Calculations on Ni2HfSi2 in I4/mmm with LDA (VWN) yield a computed band gap of 0.0 eV.
With GGA-PBE, we obtain for Al3ZnNi3Fe in P4mm a computed band gap of 0.0 eV.
Experimentally, unstrained TiO2 (rutile, P42/mnm) has a band gap of 3.0 eV (bulk). Calculations on rutile TiO2 (biaxial ε∥ = -2%, (001) plane) with GGA-PBEsol yield a computed band gap of 1.9 eV.
With GW (G₀W₀@PBE), we obtain for Zr3HfO8 in P-4m2 a computed band gap of 5.6 eV.